Computed values

Within r2SCAN-L, Zn₃Si₂GeP₆ (space group #5) (remark: doubtful: it includes the strain energy of another functional's geometry) is found to have a mixing enthalpy with respect to P4̄m2 ZnGeP₂ and P4̄m2 ZnSiP₂ of -0.202 meV atom⁻¹.